Simulation summary

Compound & Space group & System & Theory & Remark & Result \\
\hline
Sb$_{4}$SiSe$_{7}$S & R3m & - & PBEsol & - & hole mass (harmonic mean over directions) 0.512 m_e; shear modulus (Hill average) 6.80 GPa; Young's modulus (Hill average) 19.18 GPa; highest zone-centre vibration of the computed cell 464.4 cm⁻¹; median energy of the optical transitions 3.012 eV; energy of mixing from Sb4SiSe8 and Sb4SiS8 in the F-43m structure -5.125 meV/atom \\
MoWS$_{3}$Se & C2/m & 2D sheet, 2 layers & r2SCAN+rVV10 & - & hole mass (harmonic mean over directions) 1.289 m_e \\
In6GaB3P4As6 & C2 & - & r2SCAN & doubtful: the gap is so narrow that the bands may be inverted & hole mass (harmonic mean over directions) 0.127 m_e \\
CdCu$_{2}$SiS$_{2}$Se$_{2}$ & P1 & - & r2SCAN & - & hole mass (harmonic mean over directions) 0.455 m_e \\
wurtz-stannite Cu$_{2}$MgSiS$_{4}$ & - & - & r2SCAN & - & hole mass (harmonic mean over directions) 0.920 m_e \\
FeLaSrBaO$_{6}$ & F$\bar{4}$3m & - & PBEsol & not the ground state; doubtful & hole mass (harmonic mean over directions) 1.708 m_e \\
V$_{4}$Li$_{2}$Na$_{2}$Se$_{5}$S$_{3}$ & Cm & - & r2SCAN & - & hole mass (harmonic mean over directions) 1.189 m_e; energy of mixing from NaLiV2S4 and NaLiV2Se4 in the P-3m1 structure 12.69 meV/atom \\
Sb$_{2}$S$_{2}$Te & R3m & 2D sheet, 1 layer & PBEsol+D3(BJ) & - & hole mass (harmonic mean over directions) 0.577 m_e \\
PbSnGe$_{4}$Si$_{10}$ & Amm2 & - & TASK & - & hole mass (harmonic mean over directions) 0.158 m_e; median energy of the optical transitions 4.280 eV \\
MgBaO$_{2}$ & Pnma & - & r2SCAN & - & hole mass (harmonic mean over directions) 1.452 m_e; shear modulus (Hill average) 45.27 GPa; Young's modulus (Hill average) 117.1 GPa; Poisson's ratio (Hill average) 0.293; longitudinal speed of sound in a polycrystal 5.501 km/s \\
HfZnO$_{3}$ & Pnma & - & PBEsol & - & hole mass (harmonic mean over directions) 0.921 m_e \\
GaAl4PAs4 & Cm & - & r2SCAN & - & hole mass (harmonic mean over directions) 0.261 m_e \\
Mo$_{2}$Li$_{2}$RbCsO$_{8}$ & P3 & - & PBEsol & doubtful & hole mass (harmonic mean over directions) 6.024 m_e \\
GaLaCaS$_{4}$ & P2$_{1}$/m & - & WC & - & hole mass (harmonic mean over directions) 0.590 m_e \\
BaSrY2O5 & Cm & - & r2SCAN & doubtful & hole mass (harmonic mean over directions) 1.450 m_e \\
TlCaBr$_{3}$ & P2$_{1}$/m & 2D sheet, 1 layer & r2SCAN+rVV10 & doubtful & hole mass (harmonic mean over directions) 8.121 m_e \\
CoO8Cl2 & R-3 & sheet, 2 layers & HSE06 & - & hole mass (harmonic mean over directions) 3.765 m_e; largest spin moment on one atom 2.719 μB \\
ZrRb$_{2}$Br$_{3}$Cl$_{3}$ & Fmm2 & - & LDA & - & hole mass (harmonic mean over directions) 0.826 m_e \\
KCsH$_{2}$Br$_{4}$ & I422 & - & PBEsol & doubtful & hole mass (harmonic mean over directions) 1.039 m_e \\
Mg₃HfTiMnN₆ & C2, No. 5 & - & LAK & - & hole mass (harmonic mean over directions) 0.621 m_e; largest spin moment on one atom 3.004 μB \\
ZnSnS$_{2}$ & Cm & 2D sheet, 2 layers & r2SCAN+D3(BJ)-ATM+SOC & - & hole mass (harmonic mean over directions) 1.626 m_e \\
NiCl$_{2}$ & P6$_{3}$mc & 2D sheet, 3 layers & TASK & - & hole mass (harmonic mean over directions) 0.921 m_e; largest spin moment on one atom 1.594 μB \\
Te2As2S & R-3m & - & MS-PBEl & doubtful & hole mass (harmonic mean over directions) 0.308 m_e \\
Pb5GeSe6 & P-62m & - & HSE12s & doubtful: the gap is so narrow that the bands may be inverted & hole mass (harmonic mean over directions) 0.157 m_e \\